First-principles data

Q: What does PBEsol ΔSCF on r2SCAN+rVV10 geometries give for a surface Co atom (bonded to 9 Co, and to C and Co of the adsorbate; level with the adsorbate-free surface's top heavy atom; one of 2 alike) beside intact adsorbed CoCp(CO)2 on bare Co(0001) (coverage 1.19 per nm²) (remark: its lab check passed, but had no case like this; its calibration, in a metal, may not carry over; about the mean of a spin-split line)?
A: The Co 2p3/2 BE (vs. E_F, one-point calibration to experiment) is 778.29 eV.